Compound, Method, Remark, "200 °C forward rate constant, log10(k/s⁻¹)", "300 °C forward rate constant, log10(k/s⁻¹)", "400 °C forward rate constant, log10(k/s⁻¹)", "log₁₀(k_−1/s⁻¹), reverse step, per site with θ = 1 for each reacting adsorbate, T = 300 °C", "log10 γ at 300 °C, γ = reaction probability per gas-surface collision"
reaction Al(C2H5)2(Cp)* → Al(C2H5)2* + (Cp)* on Al-terminated Al3Ti(110), harmonic transition-state theory on r2SCAN+rVV10//rev-vdW-DF2, "the same calculation in rev-vdW-DF2 missed its lab check on barriers; the barrier may be far too high, as the path may not begin at the reactant's lowest pose; DFT didn't follow the whole path", 6.6, 7.8, 8.7, 2.6, -1.3